Simulation summary

When NaB6C6N12H30I (space group R-3, no. 148) is calculated with r²SCAN+rVV10, the calculated E_gap is 4.48 eV. When BiSb3Te3 (space group R-3m, no. 166) is calculated with HSE06 hybrid DFT, the calculated E_gap is 0.00 eV. We ran HSE06 hybrid DFT on EuTiSbO6 (space group P312, no. 149) and found that its calculated E_gap is 3.18 eV. We ran HSE06 hybrid DFT on Pd9Au2Sn (space group P4/mmm) and found that its calculated E_gap is 0.00 eV. We ran HSE06 hybrid DFT on Ca2Ni12Ge7 (space group P-6, no. 174) and found that its calculated E_gap is 0.00 eV. When Na3ErY2S6 (space group C2/m) is calculated with r2SCAN meta-GGA (remark: 4f levels left out), the calculated E_gap is 2.71 eV. When LaPd4Al (space group Cmmm, no. 65) is calculated with r2SCAN meta-GGA, the calculated E_gap is 0.00 eV. When Sc4SiBr6 (space group Pbam, no. 55) is calculated with HSE06 hybrid DFT, the calculated E_gap is 0.00 eV. When ScPd3Ge2 (space group C2/m) is calculated with r2SCAN meta-GGA, the calculated E_gap is 0.00 eV. When Ba5Al2As6 (space group Pbam, no. 55) is calculated with HSE06 hybrid DFT, the calculated E_gap is 0.66 eV. We ran r²SCAN+U on SrBi4Fe5O15 (space group P1) and found that its calculated E_gap is 0.39 eV. When Bi13O20 (space group I23, no. 197) is calculated with HSE06 hybrid DFT, the calculated E_gap is 1.53 eV. When Li5AlO4 (space group Pbca, no. 61) is calculated with HSE06 hybrid DFT, the calculated E_gap is 6.63 eV. When Rb3EuSi2O7 (space group P6_3/mmc, no. 194) is calculated with HSE06 hybrid DFT, the calculated E_gap is 3.25 eV. When Sr3CaN2Cl2 (space group Cm) is calculated with HSE06 hybrid DFT, the calculated E_gap is 3.02 eV. We ran r2SCAN meta-GGA on Sr2IrAu3Sn4 (space group P-4m2, no. 115) and found that its calculated E_gap is 0.00 eV.